First-principles data

YZn₂Ga intermetallic, (10-10) slab, approximately 7 Å thick, indexed in the ordered unit cell, with Gd on the outermost Y sites | DFT (PBEsol) | electronic DOS in a window of about ±0.2 eV centered on the Fermi energy 0.710 states/eV per atom | degree of spin polarisation around EF -22.10 % | highest spin magnetic moment among all atomic sites 6.944 μ_B
cubic ScHfIrPd intermetallic [F-43m], (110)-oriented surface, film 9.2 angstroms in thickness | HISS+SOC (remark: doubtful) | electronic DOS in a window of about ±0.2 eV centered on the Fermi energy 0.424 states/eV per atom
tetragonal zirconium copper arsenide Zr₄CuAs [P4/mcc], (101)-oriented surface, film 8.3 angstroms in thickness | DFT (PBEsol) | electronic DOS in a window of about ±0.2 eV centered on the Fermi energy 1.101 states/eV per atom
Y4NbN5 [I4] | TASK | electronic DOS in a window of about ±0.2 eV centered on the Fermi energy 0.279 states/eV per atom
SrCaAuAg, (110) film, about 8 Å thick, with Zn for the outermost Ag | DFT (PBEsol) | electronic DOS in a window of about ±0.2 eV centered on the Fermi energy 0.849 states/eV per atom
trigonal La₂Ir intermetallic [P-3m1], (10-10)-oriented surface, film 10.9 angstroms in thickness | hybrid DFT (HSE06) | electronic DOS in a window of about ±0.2 eV centered on the Fermi energy 0.873 states/eV per atom
In₂ZnPdPt₂Hf₃, (010) slab, t_film ≈ 13 Å, surface ∥ parent {10-10}_hex | hybrid DFT (HSE06) | electronic DOS in a window of about ±0.2 eV centered on the Fermi energy 0.450 states/eV per atom
tetragonal NbMo₄ intermetallic [I4/m] | r2SCAN+rVV10 | electronic DOS in a window of about ±0.2 eV centered on the Fermi energy 0.494 states/eV per atom
Heusler SnPd₂Sc [Fm-3m], (110)-oriented surface, film 9.2 angstroms in thickness | optB88-vdW | electronic DOS in a window of about ±0.2 eV centered on the Fermi energy 0.680 states/eV per atom
Sr₂Rh intermetallic, (111) slab, around 8 angstroms thick, outermost strontium swapped out for calcium | MS-B86bl | electronic DOS in a window of about ±0.2 eV centered on the Fermi energy 1.014 states/eV per atom
monoclinic Nb₂WMo₆ intermetallic [C2/m], (100)-oriented surface, film 6.1 angstroms in thickness | HSEsol | electronic DOS in a window of about ±0.2 eV centered on the Fermi energy 0.639 states/eV per atom
tetragonal BaPt₂Al₂ intermetallic [I4/mmm], (100)-oriented surface, film 8.5 angstroms in thickness | DFT (PBEsol) (remark: doubtful) | electronic DOS in a window of about ±0.2 eV centered on the Fermi energy 0.492 states/eV per atom